At the HSE06 level, the Ga-F pair (Ga_Al–F_O) in θ-aluminum oxide (charge 0, spin 1/2, on the Al site with 4 O at a mean 1.77 Å and the O site with 3 Al at a mean 1.83 Å, about Cs symmetry, nucleus: O with 1 Ga at 1.89 Å and 3 Al at 1.89 to 1.92 Å, 1.89 Å from the atom with the most spin) (remark: this charge is never the stable one) shows a net p spin on the atom (in its PAW sphere) of 0.066 electrons.